{"compound": "HTaO3", "space_group": "R-3", "method": "PBEsol", "formation energy [eV/atom]": -1.88}
{"compound": "ZnMg2Cd2Te5", "space_group": "R3m", "method": "r2SCAN", "formation energy [eV/atom]": -0.75}